compound, space group, case, theory, remark, result
"hydroxylated monoclinic HfO2(-111), with 2.3 terminal OH, 2.3 bridging OH and 2.3 H2O per nm²", -, "recoil ejection of H from the surface, H recoil perpendicular to and away from the surface, outermost site, 1 H–O surface bond, cell area 1.31 nm², 0 K", HSE06 on r²SCAN geometries, not checked against measurements, energy cost of removing a neutral hydrogen atom with all atomic positions fixed 5.14 eV
"Cr adatom on free-standing single-layer 1H-MoS2 under 4% biaxial tensile strain, with one S vacancy in the top face and one in the bottom face as close as possible", -, saddle-point geometry for through-sheet diffusion, r²SCAN+rVV10, -, perpendicular distance from the mid-plane of the sheet 0.00 Å; net atomic charge of Cr from Bader analysis 0.29 e; atomic moment of chromium by Hirshfeld analysis 3.03 Bohr magnetons; net magnetic moment (spin) 2 Bohr magnetons; minimum Cr–Mo separation 2.36 Å; energy penalty for distorting the sheet 1.83 eV
TiSi2O6 in non-crystalline form, -, one HCl molecule, transition-state theory on r²SCAN+rVV10, "not checked against measurements; a learned potential made the glass; may hold only below about 10^5 Pa; for the intact gas, which may also react with the glass; uncertain by an order of magnitude or more; a real film may be far more permeable; in some cells counted from a lower form of the glass", "log10 of the permeability coefficient in mol/(m·s·Pa) at infinite dilution and 25 °C, median over 5 simulation cells -39.7"
Ti(N(CH3)2)4 adsorbed on Si-terminated C54-TiSi2(111) precovered with 7.7 CH3 per nm², -, 1.82 nm² surface supercell, rev-vdW-DF2, this method missed its lab check on clean surfaces; the surface itself rearranges; the clean surface was searched harder than the layer; it binds differently on the clean surface, "change in adsorbate binding energy from the clean surface (positive = weakened, negative = strengthened) 1.30 eV"
a free-standing (101) film of 6 cation layers cut from tetragonal (P42/nmc) Hf0.5Zr0.5O2, -, "indexed on a 3.6 × 3.6 × 5.2 Å cell, Hf and Zr in alternate planes, bare, doped with 2 Dy for Hf and 1 O vacancy per 45 Å² cell, dopants in the middle layers", r²SCAN on r²SCAN+rVV10 geometries, not checked against measurements; the doped film is only metastable; includes a rearrangement of a face, "dopant solution energy per Dy atom, bixbyite Dy2O3 consumed and monoclinic HfO2 released -0.229 eV per Dy; absolute change in vacuum-level offset upon doping 0.46 eV"
SiO2, P41212, "α-cristobalite structure, in shear on (011) along [100], other stresses relaxed", r2SCAN, past the first instability in r2SCAN, shear-induced dilatation at 49% shear strain -15.6 %; shear-induced dilatation at 50.7% shear strain -15.7 %; shear-induced dilatation at 52.5% shear strain -15.6 %; shear-induced dilatation at 56% shear strain -18.6 %
wurtzite-type AlN with yttrium substituted on 8.33% of the cation sites, -, "(0001) thin film, +3% epitaxial strain, one Al44Y4N48 SQS supercell, lowest unconstrained path found for ferroelectric switching of 48 f.u.", HSE06 on r²SCAN+rVV10 geometries, -, calculated band-gap energy (at the transition state) 4.22 eV
amorphous 1:4:1 indium-gallium-zinc oxide, -, "O atom (bonded to 1 Ga and 2 Zn; to 2 Ga and 2 Zn without the defect; 3.06 Å from the defect) at an O vacancy (charge +2; the missing O was bonded to 1 In, 2 Ga and 1 Zn; nearest metals In at 2.4 Å, Ga at 2.5 Å, Zn at 2.7 Å, Ga at 2.8 Å and Zn at 3.2 Å)", LAK on r²SCAN geometries, such values missed their lab check; a learned potential made the glass; includes a lasting rearrangement of the glass, ¹⁷O QCC (C_Q) 3.37 MHz